First-principles data

Crystal	Case	Theory	Remark	Precursor-state adsorption energy before reaction (negative = bound) [eV]	Reaction energy after desorption of the gaseous product, relative to the separated reactants [eV]	E_rxn with the gaseous product still adsorbed, relative to the separated reactants [eV]	Desorption energy of the gaseous product [eV]
Si(111) surface covered with adsorbed chlorine	reaction GeH4(g) + Cl* → H* + GeH3Cl(g) (exchange with a surface group; the two bonds swap partners) at a surface Si atom, 1.15 nm² supercell	r2SCAN+rVV10	not checked against measurements	-0.14	0.22	-0.01	0.24